First-principles data

Calculations on Si_3≡Si• near SiO2 on Si0.75Ge0.25(001) strained to the Si lattice (0.8 Å into the Si0.75Ge0.25 from interface 2, total charge 0, reaction: Si• + H2O → Si-OH + H) with LC-ωPBE (remark: one path at one site in one model; the bonds that change differ from those named; the released atom ends up bonded, not free; the reactants have a lower arrangement; not checked against measurements) yield a forward barrier of 0.91 eV and a reaction energy (final less initial state) of -0.13 eV. With DFT (r2SCAN), we obtain for a regular Si-O bond near the interface of SiO2 on the polar faces of GaN (1.3 Å into the amorphous SiO2 from interface 1, the Ga face, (0001), of GaN against SiO2, total charge 0, reaction: among the atoms of Si-O + H2, a step that breaks Ga-O and H-H and forms Ga-H and O-H) (remark: one path at one site in one model; a more direct path may be much lower; not checked against measurements) a forward barrier of 2.65 eV and a reverse barrier of 2.44 eV.